Simulation summary

When a (10-10) film of Rb2NaRhBr6 (about 13 Å thick (on the ordered crystal's own axes), with K for the outermost Rb) is calculated with sX-LDA, the IP is 6.78 eV.
When a nanosheet of HfZrSSe₃ is calculated with r2SCAN+D3(BJ)-ATM, the IP is 6.08 eV.
We ran DFT-r2SCAN on a sheet of CoBr2 (space group P-3m1) (2 layers) and found that its IP is 6.63 eV.
We ran mBEEF on the (11-20) surface of KAgF6 (space group R-3m) (7.7 Å film) and found that its IP is 10.46 eV.
When the (1 0 0) surface of Si₃C₂Ge (space group Pmn2₁) (7.8 Å slab) is calculated with DFT (LDA), the IP is 5.00 eV.
We ran MS1 on the (10-10) surface of KBiS2 (space group P-3m1) (7.0 Å film) and found that its IP is 5.33 eV.
When the (1 1 0) surface of In₂AlAs₃ (space group C222₁) (16.9 Å slab) is calculated with DFT-PBEsol, the IP is 4.72 eV.
We ran DFT-HSE06 on the (010) surface of Mg2Nb2O7 (space group C2/m) (4.4 Å film) and found that its IP is 7.58 eV.
When the (010) surface of MgZn2Se2Te (space group Cm) (6.2 Å film) is calculated with DFT-PBEsol, the IP is 5.61 eV.
When the (11-20) surface of CsClF6 (space group R-3m) (11.4 Å film) is calculated with DFT-r2SCAN, the IP is 8.04 eV.
We ran HISS on a Zn-on-Ga substitution (Zn_Ga) (next to 1 In, 1 S and 2 Se) in a sheet of In₃GaSe₃S (1/4 substitution) and found that its IP is 6.52 eV.
When the (0 0 1) surface of pyroxene SrCoGe₂O₆ (7.9 Å slab) is calculated with HSE12, the IP is 7.11 eV.
We ran DFT-HSE06 on the (0 1 0) surface of Ba₂CaAg₂S₄ (space group C2/m) (8.1 Å slab) and found that its IP is 4.42 eV.
We ran optPBE-vdW on the (1 0 0) surface of Hg₃STe₂ (space group Imm2) (11.2 Å slab) and found that its IP is 5.33 eV.
We ran HISS on the (0 0 1) surface of SrMoO₄ (strontium molybdate) (space group P2₁/c) (3.5 Å slab) and found that its IP is 8.94 eV.
We ran rVV10 on a sheet of ScTaO4 (space group P2/m) (1 layer) and found that its IP is 8.10 eV.